DFT results

monoclinic AgInS<sub>2</sub>O<sub>8</sub> [C2/m], antisite Ag on the In sublattice (Ag<sub>In</sub>) by r2SCAN with HSE06 band edges (remark: further charges may be stable) => no. of unpaired e⁻ (charge -1) 1, no. of unpaired e⁻ (charge -2) 0.00
Ho3FeB7 [Cmcm], (001) surface, ending in Ho over B by r²SCAN => work function 2.93 eV
TiNb3N4 [Pm-3m], (111) surface, ending in TiNb3 over 4 N by r²SCAN => work function 4.87 eV
SrRuO3 [I4/mcm], (110) surface, ending in O over Ru2O2 by r²SCAN => work function 4.76 eV; vs measured: SrRuO3 (Pnma): work function = 4.95 eV
monoclinic CrMn<sub>2</sub>SbO<sub>6</sub>(001) surface [P2<sub>1</sub>/c], terminated by half a plane of Mn<sub>2</sub>O<sub>2</sub>, with 2 O beneath, from the bulk band edges by HSE => VBM depth below vacuum 6.14 eV
monoclinic Ta<sub>2</sub>S<sub>3</sub>(20-1) surface [P2<sub>1</sub>/m], terminated by half a plane of Ta, with half a plane of S, S and 2 S beneath by r²SCAN => work function 3.96 eV
sigma-phase AlNb<sub>2</sub>, neutral Al vacancy defect (Vac<sub>Al</sub>), Wyckoff 2a, (x, y, z) = (0, 0, 0), Al-rich chemical potentials by r²SCAN => unrelaxed formation energy E<sub>f</sub> 3.72 eV, change in total magnetic moment 0.0 Bohr magnetons
orthorhombic NiZr<sub>3</sub>O(001) surface [Cmcm], terminated by half a plane of O, with Zr beneath by r²SCAN => mean tensile surface stress (τ<sub>11</sub> + τ<sub>22</sub>)/2 0.1 N/m
orthorhombic dinickel silicide (Ni<sub>2</sub>Si) [Pnma], (001) face, Ni-terminated, with Si beneath by r²SCAN => outward relaxation of surface Ni atoms relative to the slab center -0.17 Å
Ba2NbO4 [I4/mmm], (001) surface, ending in O over Ba by r²SCAN => outward relaxation of surface O atoms relative to the slab center -0.10 Å
monoclinic hafnium oxide, Ca at the Hf position complexed with an interstitial H atom (Ca<sub>Hf</sub>–H<sub>i</sub>) by r²SCAN => metastable charge-state transition level (3−/2−) referenced to the VBM 2.59 eV
tetragonal copper aluminum disulfide (CuAlS<sub>2</sub>) [P-4m2], (112) face, CuAlS<sub>2</sub>-terminated, with CuAlS<sub>2</sub> beneath, from the bulk band edges by r²SCAN => electron affinity (EA) 3.52 eV
tetragonal Al<sub>4</sub>FeY<sub>2</sub>Ge<sub>2</sub>(103) surface [I4/mmm], Y-terminated, with Al beneath by r²SCAN => specific surface energy 1.65 J/m²
CaVO3 [R-3c], (10-11) surface, ending in CaO over O and, on the other side, ending in O over V by r²SCAN => average surface energy 1.23 J/m², mean surface stress (f<sub>xx</sub> + f<sub>yy</sub>)/2 (tension positive) -2.3 N/m
CuGaSeS [I212121], N on S's site by DD-RSH-CAM => charge-state transition level (−/0) referenced to the VBM 1.08 eV, charge-state transition level (−/0) under the CBM 1.22 eV
monoclinic OsSbSe [P2<sub>1</sub>/c], Os vacancy defect (Vac<sub>Os</sub>) by HSE (remark: further charges may be stable) => charge-state transition level (3−/2−) referenced to the VBM 1.39 eV, charge-state transition level (3−/2−) under the CBM 0.40 eV, charge-state transition level (4−/3−) referenced to the VBM 1.56 eV, charge-state transition level (4−/3−) under the CBM 0.24 eV
Sc2FeRh5B2 [P4/mbm], (210) surface, ending in Rh2B2 over Rh by r²SCAN => work function 4.78 eV
hexagonal lanthanum oxide, Ta diffusing interstitially, +2 charge state, unpaired electrons: 3 by r²SCAN => migration barrier in the (0 0 1) plane 2.17 eV
orthorhombic Bi<sub>2</sub>Ba<sub>2</sub>O<sub>7</sub> [Imma], K at the Ba position (K<sub>Ba</sub>), 4c site at fractional coordinates (0.25, 0.25, 0.25), chemical potentials from the compound's predicted decomposition products by r2SCAN with HSE06 band edges (remark: further charges may be stable) => formation energy in the +1 charge state with the Fermi level at the valence band maximum 1.07 eV, formation energy in the -1 charge state with the Fermi level at the valence band maximum 2.24 eV
Fe2NiGa [F-43m], (111) surface, ending in Fe over Ga and, on the other side, ending in Fe over Ni by r²SCAN => average surface energy 2.16 J/m², mean surface stress (f<sub>xx</sub> + f<sub>yy</sub>)/2 (tension positive) 1.2 N/m
monoclinic PuPbCsS<sub>3</sub> [P2<sub>1</sub>/m] by r2SCAN+rVV10 => total magnetic moment per atom 0.83 μB/atom
monoclinic ordered Ga<sub>0.125</sub>Al<sub>0.875</sub>N [Cm], Mg at the Al position (Mg<sub>Al</sub>), Wyck. 2a, frac. coords. 0.09 0 0.67 by HSE (remark: further charges may be stable) => charge-state transition level (−/0) referenced to the VBM 0.68 eV, charge-state transition level (−/0) under the CBM 4.55 eV
gallium antimonide (GaSb), H diffusing interstitially, -1 charge state by HSE => migration barrier in all three dimensions 0.95 eV
RbIn5S8 [#12], samarium incorporated on the indium sublattice, 4i site, fractional coordinates 0.21, 0, 0.84, growth regime where this defect forms most readily by r2SCAN with HSE06 band edges (remark: further charges may be stable) => formation energy in the 0 charge state with the Fermi level at the valence band maximum 0.49 eV